Calculated properties

r2SCAN run on HfTa8MoGa2 (Cccm), (131) surface finished: surface energy = 2.47 J/m²
r²SCAN+rVV10 run on ordered NiSb0.5As0.5(11-22) surface (P-6m2), no spin finished: surface energy = 1.03 J/m²